Calculated properties

We ran HSE06 at r2SCAN's lattice on N_O in o-hafnium oxide (Pca2_1) (charge +1, at a 3-fold site of O, C1 symmetry, local vibrational mode: the only one) (remark: its lab check passed, but had no case like this; may lie within the host's longitudinal optical band) and found that its vibrational frequency in the harmonic approximation is 854 cm⁻¹.
We ran r2SCAN+rVV10 on a bilayer of GaSe-type GaInS2 (S-Ga-In-S from the bottom) on PtSe2 sliding from AbC AccA to AbC BaaB stacking (sites lettered from the bottom, anions in capitals, strained to a common lattice) (remark: not checked against measurements) and found that its interlayer binding energy (in AbC BaaB stacking) is 16.73 meV/Å², its ΔE_slide out of AbC BaaB stacking is 19.41 meV per unit cell, its sliding barrier per area (out of AbC BaaB stacking) is 1.639 meV/Å² and its sliding barrier per unit cell out of AbC AccA stacking is 16.93 meV per unit cell.
We ran DD-PBE0 on HSE06 geometries on the Ag_Zn–N_O center in zincite (zinc oxide) (charge 0, spin 1, about C1 symmetry, nucleus: O with 3 Zn at 1.94 to 1.95 Å and 1 Ag at 2.23 Å, 3.46 Å from the atom with the most spin) (remark: the ground state is unsure) and found that its ¹⁷O A_iso is -7.26 MHz, its ¹⁷O dipolar hyperfine coupling T (A∥ = a_iso + 2T) is -4.74 MHz, its ¹⁷O quadrupolar coupling constant C_Q is 0.87 MHz and its local spin population from Voronoi analysis is 0.064 electrons.
When a Ga atom (bonded to 4 O at 1.81 to 1.88 Å) in non-crystalline In–Ga–Zn oxide with [In]:[Ga]:[Zn] = 2:1:3 (defect-free, quenched sample 7) is calculated with LAK on r2SCAN geometries (remark: such values missed their lab check; a learned potential made the glass), the C_Q (e²qQ/h) of ⁷¹Ga is -15.5 MHz.
When wz-GaN with a cation-site Lu concentration of 33.3% ((0001) film at -3% biaxial strain, one quasi-random Ga32Lu16N48 cell, lowest unconstrained path found for polarization reversal in 48 formula units) is calculated with LDA (remark: not checked against measurements), the ΔE_sw (switching barrier) is 83.5 meV per formula unit.
When the gas-phase protolysis Ga(CH3)(NH2)2 + NH3 → Ga(NH2)3 + CH4 is calculated with transition-state theory with Eckart tunneling on ωB97M-V//ωB97X-D3(BJ) (remark: this method missed its lab check on rates), the log₁₀ of the second-order rate constant (cm³ molecule⁻¹ s⁻¹) in the infinite-pressure limit at 100 °C is -28.5, the log₁₀ of the second-order rate constant (cm³ molecule⁻¹ s⁻¹) in the infinite-pressure limit at 200 °C is -25.5, the log₁₀ of the second-order rate constant (cm³ molecule⁻¹ s⁻¹) in the infinite-pressure limit at 300 °C is -23.4 and the log₁₀ of the second-order rate constant (cm³ molecule⁻¹ s⁻¹) in the infinite-pressure limit at 400 °C is -21.9.
We ran harmonic transition-state theory on rev-vdW-DF2 on the reaction Rh(MeCp)(chd)* + O* → Rh(MeCp)* + cyclo[CH(O)CHCH2CH2CHCH]* on Rh(100) (chd: 1,3-cyclohexadiene) (remark: this method missed its lab check on barriers; a ligand is bound by another atom than usual; an adsorbate's ring lies on the surface, and has nearly left its metal; the path may rise further; only an estimate, as no saddle converged) and found that its log10 of the reverse reaction rate per site in s⁻¹ at unit coverages and 300 °C is -10.8.
We ran HSE06 on F on P's site in InAl3P4 (P-43m) (an ordered alloy) (remark: a further charge may be stable) and found that its q_max (stable charge states) is 2 e and its lowest value of q among the stable charge states is 0.00 e.
When a single Re adatom on Cu(110) is calculated with r2SCAN+rVV10 (remark: this method missed its lab check on barriers; the adatom is metastable, as it's lower once it enters or rearranges the surface; functionals disagree on its spin), the hopping diffusion barrier E_hop along the next-easiest direction after the easiest is 1.601 eV and the E_a for exchange with a surface atom is 0.103 eV.
When N on O's site next to Si on Hf's site in HfSiO4 (I41/amd) (charge 0, spin 1/2, about Cs symmetry, nucleus: Si with 3 O at 1.63 to 1.64 Å and 1 N at 1.78 Å, 1.78 Å from the atom with the most spin) is calculated with PBEsol on HSE06 geometries (remark: the isotropic part lacks core polarization), the ²⁹Si isotropic hf coupling (A_xx + A_yy + A_zz)/3 is 29.3 MHz and the anisotropic ²⁹Si hyperfine constant b (A∥ = a + 2b) is 1.14 MHz.
We ran r2SCAN+rVV10//rev-vdW-DF2 on the reaction Mo(N(CH3)2)3(NH)* → Mo(N(CH3)2)2(NH)* + N(CH3)2* on Mo/N-terminated β-Mo2N(001) (remark: this method puts whole depositions too far uphill) and found that its reaction energy for separately adsorbed reactants and products is -0.02 eV.
When the reaction NiCp2* → Ni(Cp)* + (Cp)* on Ni(111) is calculated with RPBE//rev-vdW-DF2 (remark: this method puts whole depositions too far uphill), the reaction energy for separately adsorbed reactants and products is -1.52 eV.
We ran ωB97M-V//ωB97X-D3(BJ) on the gas-phase dissociation Mg(EtCp)F⁻ → Mg(EtCp) + F⁻ (remark: not checked against measurements) and found that its dissociation energy (T = 0 K) is 2.91 eV.
When Zn_C in carbon (Fd-3m) (charge +1, spin 3/2, about Td symmetry, nucleus: C with 4 C at 1.54 to 1.55 Å, 2.54 Å from the atom with the most spin, mean of 12 alike) is calculated with r2SCAN on HSE06 geometries (remark: in a test radical the isotropic part was over 25% off the all-electron value), the ¹³C isotropic hyperfine parameter a_iso is 2.09 MHz and the axial component b of the carbon-13 hyperfine tensor (A∥ = a + 2b) is -0.34 MHz.
When a lone Si adatom on an octahedrally coordinated (1T) ZrS2 monolayer is calculated with rev-vdW-DF2 (remark: not checked against measurements), the E_b of the adatom relative to the free atom (negative = bound) is -3.191 eV.
When SiBrCH3 adsorbed on the TiSi2 (131) facet terminated by silicon and titanium (C54 structure, a axis shortest, c axis longest) is calculated with RPBE//rev-vdW-DF2 (remark: the same calculation in rev-vdW-DF2 missed its lab check; some starts fell apart, so it may be short-lived), the formation energy relative to CH4(g), SiH4(g), HBr(g) and H2(g) is -0.96 eV.